DFT results

We ran rev-vdW-DF2 on the reaction RhO(MeCp)* → RhO* + (MeCp)* on Rh(111) (remark: close to its periodic image, so may depend on the cell's size; DFT didn't follow the whole path) and found that its breaking Rh-C bond distance at the TS is 3.35 angstrom, its imaginary frequency of the transition state (magnitude, rigid slab) is 58 1/cm, its net Bader charge of the adsorbate at the transition state is -0.69 e and its ΔE_ZPE‡ for the forward reaction is -0.08 eV.
When the reaction Rh(CH3)(PF3)2* + H* → Rh(PF3)2* + CH4* on Al/Rh-terminated RhAl(110) is calculated with rev-vdW-DF2, the breaking Rh-C bond distance at the TS is 2.31 angstrom, the C–H distance in the transition state, forming bond is 1.58 angstrom, the imaginary frequency of the transition state (magnitude, rigid slab) is 818 1/cm, the net Bader charge of the adsorbate at the transition state is -0.88 e and the ΔE_ZPE‡ for the forward reaction is -0.02 eV.